{"compound": "Tl2CrFeF6", "space_group": "No. 139", "system": "Zn_Tl defect, 1 in 6", "method": "PBEsol", "substitution energy [eV]": 1.56}
{"compound": "CsCOF3", "space_group": "No. 14", "method": "HSE06", "length of lattice vector a [angstrom]": 6.052, "b-axis length [angstrom]": 7.912, "c-axis lattice parameter [angstrom]": 9.606}
{"compound": "La2Pd3InSi4", "space_group": "P-4m2", "system": "neutral Pd-on-La antisite, 30-atom cell", "method": "HSE06", "average DOS within approximately ±0.4 eV of the Fermi level [states/eV per atom]": 0.291}
{"compound": "AlIn", "space_group": "No. 51", "method": "PET-MAD-S 1.6 (machine-learned potential)", "ΔH_mix from the P63/mmc end members Al and In [meV atom⁻¹]": 172.3}
{"compound": "Mg3Zn5Se4Te4", "space_group": "Pm", "system": "I substituting for Te (site 3 of 4), 1 in 8", "method": "MACE-MPA-0+D3(BJ) (machine-learned potential)", "substitution energy [eV]": -0.26}
{"compound": "Hf4ZrS4Se6", "space_group": "No. 8", "system": "isolated sheet, 2 layers", "method": "r2SCAN+D3(BJ)", "cleavage energy [J/m^2]": 0.37}
{"compound": "Rb2CrCl4", "space_group": "No. 139", "system": "(100) surface, 7.4 Å film", "method": "r²SCAN", "γ_surf [J/m^2]": 0.23}
{"compound": "ZnMoO4", "space_group": "C2/m", "method": "HSE06", "length of lattice vector a [angstrom]": 10.35, "b-axis length [angstrom]": 9.366, "c-axis lattice parameter [angstrom]": 7.015}